Simulation summary

clean W(110) surface, reaction [C4H7O]* + Hf(MeCp)2Me(OMe) → Me* + [C4H7O]Hf(MeCp)2(OMe)* (Hf(MeCp)2Me(OMe) = methoxo(methyl)bis(methylcyclopentadienyl)hafnium) at a full inhibitor layer of butanal (bound by butanal → C4H7O* + ½ H2; 4.0 per nm²), simulation cell cross-section 1.48 nm² | optB88-vdW//r2SCAN+rVV10 (remark: not checked against measurements; from a constrained structure, not a true saddle) | transition-state energy relative to the separated reactants 1.81 eV | activation energy from the adsorbed state 2.76 eV
amorphous SiO2 film surface with an areal OH density of 4.1/nm², reaction [C2H3O2]* + WCl5 → Cl* + [C2H3O2]WCl4 at a full inhibitor layer of acetic acid (bound by AcOH + OH* → C2H3O2* + H2O; 3.4 per nm²), simulation cell cross-section 1.45 nm² | HSE06-D3(BJ)//r2SCAN+rVV10 (remark: not checked against measurements; an unconfirmed saddle; one patch of a glass that a learned potential made; the slab has a lower form) | transition-state energy relative to the separated reactants 0.55 eV | activation energy from the adsorbed state 1.83 eV